Computed values

With r²SCAN+D3(BJ), we obtain for inverse perovskite Ca3SnO (applied [001]–[110] shear of +2.4%) an E_strain of 2.280 meV atom⁻¹ and a shear stress of 1.376 GPa.
With MACE-MPA-0+D3(BJ) (machine-learned potential), we obtain for the yttrium lutetium aluminum oxide YLuAl2O6 [#164] (+0.8% equibiaxial strain in (10-10)) an E_strain of 1.213 meV atom⁻¹ and a direction-averaged in-plane stress σip (positive for tension) of 2.099 GPa.